Calculated properties

Within transition-state theory on r2SCAN+rVV10 (no better than guessing on published processes), the initial uptake of (cyclopentadienyl)trimethoxohafnium after the inhibitor (dimethylamino)trimethylsilane (100 Pa; a full layer wherever it stays) on bare W(110) versus amorphous Si3N4 with 4.3 NH2 and 4.3 NH per nm² (precursor at 10 Pa) (remark: this method missed its lab check on sticking probabilities; first steps on ideal surfaces, not a film's selectivity; one patch of a glass that a learned potential made; the slab has a lower form; this approach missed its lab check on selectivity; uptake on W(110) is rough) is found to have a log10 of the uptake rate on W(110) over that on Si3N4 (150 °C) of -10.0, a log10 of the uptake rate on W(110) over that on Si3N4 (250 °C) of -9.1 and a log10 of the uptake rate on W(110) over that on Si3N4 (350 °C) of -8.1.